Calculated properties

CdRb$_{2}$Si [Cmcm, no. 63] by r2SCAN => electron effective mass 0.55 electron masses